Computed values

With transition-state theory on rev-vdW-DF2//r2SCAN+rVV10, we obtain for the reaction [C2H5O]* + HfI4 → I* + [C2H5O]HfI3 at a full inhibitor layer of ethanol (bound by EtOH → C2H5O* + ½ H2; 5.7 per nm²), less one molecule per cell, on clean Ru(0001) surface (1.57 nm² cell, gas at 10 Pa) (remark: not checked against measurements; a lower path may exist; from a constrained structure, not a true saddle; the top may be a constrained point on the way into the layer; with estimated vibrations) a log10 of the surface reaction rate constant relative to the adsorbed state, k in s⁻¹, T = 250 °C of 8.0.

Calculations on the Kr + Sb system (two neutral atoms in free space) (lowest electronic state found, spin-unrestricted) with scalar-relativistic r2SCAN yield an excess of α over β electrons at an interatomic distance of 0.7 Å of 3, an excess of α over β electrons at an interatomic distance of 0.8 Å of 1, an excess of α over β electrons at an interatomic distance of 0.9 Å of 1, an excess of α over β electrons at an interatomic distance of 1 Å of 1, an excess of α over β electrons at an interatomic distance of 1.1 Å of 1 and an excess of α over β electrons at an interatomic distance of 1.2 Å of 1.